Calculated properties

## monoclinic RbRhF4 in C2/c, no. 15
r²SCAN results
theoretical minimum direct energy gap: 1.29 eV

## rhombohedral Mn2InTaO6 in R3, no. 146
r2SCAN+U results
theoretical minimum direct energy gap: 2.84 eV
theoretical Eg^SOC: 2.77 eV